First-principles data

At the r2SCAN meta-GGA level, Mo at the Σ3 (112)[1-10] symmetric tilt grain boundary in fcc Rh (one solute atom per 0.71 nm²) (remark: not checked against measurements) shows a free surface segregation energy E_seg (bulk Rh substitutional reference, as-cleaved solute site, exothermic negative) of 0.25 eV.

At the r2SCAN meta-GGA level, S at the Rh/β-Si3N4 coincidence phase boundary, (111) plane of Rh against (0001) plane of β-Si3N4 (areal solute density 1/1.56 nm⁻², commensurate 25:3 surface cells, θ = 30°, ε(Si3N4) = 2%, 2%) (remark: not checked against measurements; an idealized interface, with no sites tried inside the Si3N4; the host has moments that may be an artifact) shows an E_seg,FS (solute, bulk Rh substitutional site to Rh fracture surface, negative if bound) of -3.51 eV.